Compound	Symmetry	Functional	Result	lab value
Cs2Fe2P3O8F7	Aea2	r2SCAN+U	DOS effective mass m_d* of the conduction band 18 m₀; effective density of states at the conduction band edge at room temperature 2e+21 cm⁻³; ΔE to next CB (same spin) 0.00 eV; effective mass (holes) 11 m₀; m_dh* 9.9 m₀; effective density of states in the valence band at room temperature 7.8e+20 cm⁻³	-
KPbPuBr₆	P4₂nm, tetragonal	r2SCAN+U	E_form -1.67 eV/atom	-
C₂₂H₂₄O₁₆Pr₂	P-1, triclinic	r2SCAN+rVV10	K_0 21 GPa	-
SmZnGa	P6₃/mmc, hexagonal	r²SCAN	CIE 1976 lightness 71; CIELAB a* 3; CIELAB b* (+ yellow, − blue) 7; CIE 1976 a,b chroma 7	-
NaAlNb(PO₄)₃	R3c, rhombohedral	r²SCAN	d_NN(P–O) 1.50 Å; d_NN(Al–O) 1.88 Å; d_NN(Nb–O) 1.94 Å; d_NN(Na–O) 2.35 Å	-
(ClF)(Cl₂)₂	Cm, monoclinic	HSE	calculated lowest direct bandgap 4.05 eV; calculated band gap with SOC 3.89 eV	-
Pt₃In₂Bi	Cmcm, orthorhombic	r²SCAN	ω_p 4.99 eV; rms Fermi velocity ⟨v_F²⟩^(1/2) 7.48 ×10⁵ m/s; ρ_0 × λ 15.9 ×10⁻¹⁶ Ω m²; minimum plasma frequency 4.57 eV; largest principal plasma frequency 5.29 eV; ρλ product along the best axis 14.4 ×10⁻¹⁶ Ω m²	-
AgSbSBr₂	Cmcm, orthorhombic	r2SCAN + SOC	spin splitting of the valence band 0.00 meV; linear-in-k valence-band spin-splitting parameter 0.00 eV Å; spin splitting Δ_CB 0.00 meV; conduction-band spin-splitting constant α 0.00 eV Å	-
Nb3NiRu2	Cmmm	r²SCAN	Nb 4d electron count per atom (filled states) 4.1; centre of gravity of the occupied Nb 4d states with respect to the Fermi energy -2.99 eV; Ni 3d electron count per atom (filled states) 8.8; centre of gravity of the occupied Ni 3d states with respect to the Fermi energy -2.48 eV; Ru 4d electron count per atom (filled states) 7.3; centre of gravity of the occupied Ru 4d states with respect to the Fermi energy -3.29 eV	-
Cd(O₂)Cl₂	C2/m, monoclinic	r2SCAN+rVV10	magnetic moment per atom 0.00 μB per atom	-
NiRh₅In₆	P2/m, monoclinic	r²SCAN	C11 265 GPa; C12 127 GPa; C13 98.9 GPa; C22 245 GPa; C23 123 GPa; C33 269 GPa	-
2H-SrCoO₃	-	r2SCAN+U	average QTAIM charge of Sr 1.68 e; average QTAIM charge of Co 1.59 e; average QTAIM charge of O -1.09 e	-
HfTa6Sn6	P6/mmm	r²SCAN	Sn 5p electron count per atom (filled states) 2.8; centre of gravity of the occupied Sn 5p states with respect to the Fermi energy -3.54 eV	-
BaAuNpTe₃	Cmcm, orthorhombic	r2SCAN+rVV10	d_NN(Au–Te) 2.77 Å; d_NN(Np–Te) 3.12 Å; d_NN(Ba–Te) 3.47 Å	-
NaLi2BO3	P21/c	r²SCAN	energy above the convex hull 0.0 meV atom⁻¹; cohesive energy 5.05 eV/atom; crystal density 2.36 g/cm³	density 2.32 g/cm³ (single crystal, calculated from the measured cell, X-ray diffraction)
Ba2ZnSnN	P21/m	r2SCAN+rVV10	electric field gradient V_zz at Zn -13.2 ×10²¹ V/m²; η of the EFG at Zn 0.62; magnitude of C_Q(Zn) 39.0 MHz; highest zero-field quadrupole resonance frequency of the Zn nuclei 11.0 MHz; electric field gradient V_zz at Sn 23.4 ×10²¹ V/m²; η of the EFG at Sn 0.52	-
Zr(SO4)2·4H2O	Fddd	r2SCAN+rVV10	in-plane effective electron mass m*_e,∥ 4.7 m₀; DOS effective mass m_d* of the conduction band 8.5 m₀; effective density of states at the conduction band edge at room temperature 6.3e+20 cm⁻³; splitting between the lowest and second-lowest conduction bands 0.00 eV; effective mass (holes) 6.5 m₀; in-plane m_h* 7.0 m₀	-
TiNi₃	P6₃/mmc, hexagonal	r²SCAN	modulus of rigidity (G) 94.2 GPa; Young's modulus E 246 GPa; Poisson's ratio ν 0.31; crystal density 8.16 g/cm³; B 214 GPa; universal elastic anisotropy (A_U) 0.38	-
CoIrCl₆	P1, triclinic	r2SCAN+U+rVV10	d_NN(Ir–Cl) 2.32 Å; d_NN(Co–Cl) 2.42 Å	-
Zn₃Al₂Cr₁₂Se₂₄	I-4m2, tetragonal	r²SCAN	DOS effective mass m_d* of the conduction band 0.27 m₀; effective density of states at the conduction band edge at room temperature 3.5e+18 cm⁻³; ΔE to next CB (same spin) 0.05 eV; energy separation to the opposite-spin conduction band minimum 0.10 eV; effective mass (holes) 6.5 m₀; m_dh* 5.9 m₀	-
Pd₃Ag₆Au₂	P-1, triclinic	r²SCAN	density of states at the Fermi level 0.26 per eV per atom	-
MnVF₅	C2/c, monoclinic	r2SCAN+U	dE_g/dP -11.6 meV/GPa; calculated slope of E_g versus the natural logarithm of volume 1.01 eV; calculated volume deformation potential of the minimum direct band gap 1.00 eV; d(log moment)/d(log volume) 0.02; B 86.8 GPa	-
Y2PtZn3	Pmm2	r²SCAN	optical absorption per unit volume of a small spherical particle in water between 400 and 700 nm 33 μm²/μm³; optical absorption per unit volume of a small spherical particle in water between 700 and 1350 nm 4.4 μm²/μm³	-
Sr₂YMnO₅	Cmc2₁, orthorhombic	r2SCAN+U	energy above the convex hull 92 meV atom⁻¹; crystal density 5.12 g/cm³	-
VWIr₆	P-6m2, hexagonal	r²SCAN	imaginary part of the interband dielectric function at 3 eV 37; imaginary part of the interband dielectric function at 5 eV 13	-
CaLaGa4	Immm	r²SCAN	partial DOS of Ca 3d states at E_F per eV and Ca atom 0.41; partial DOS of La 5d states at E_F per eV and La atom 0.64; partial DOS of La 4f states at E_F per eV and La atom 0.062; partial DOS of Ga 4s states at E_F per eV and Ga atom 0.013; partial DOS of Ga 4p states at E_F per eV and Ga atom 0.29	-
C8H6Br2Cu2N4	P21/c	r2SCAN+rVV10	magnitude of C_Q(Br) 89.2 MHz; highest zero-field quadrupole resonance frequency of the Br nuclei 45.3 MHz	-
Ca₂CeZrAs₄	P2/m, monoclinic	r²SCAN	average Bader volume of Ca 14.1 Å3; average Bader volume of Ce 19.9 Å3; average Bader volume of Zr 15.0 Å3; average Bader volume of As 33.9 Å3	-
Cs₂Se₃S₂	C2/m, monoclinic	r2SCAN+rVV10	Cs 5p electron count per atom (filled states) 6.0; centre of gravity of the occupied Cs 5p states with respect to the Fermi energy -8.52 eV; Se 4p electron count per atom (filled states) 4.3; centre of gravity of the occupied Se 4p states with respect to the Fermi energy -3.01 eV; S 3p electron count per atom (filled states) 4.5; centre of gravity of the occupied S 3p states with respect to the Fermi energy -3.20 eV	-
DyAl2	Fd-3m	r²SCAN	K_0 87 GPa	-
Ca₂AuAl₇	P-4m2, tetragonal	r²SCAN	average Bader volume of Ca 14.8 Å3; average Bader volume of Au 32.8 Å3; average Bader volume of Al 20.4 Å3	-
LaCrAl₄	Pmma, orthorhombic	r²SCAN	density of states at the Fermi level 0.28 per eV per atom	-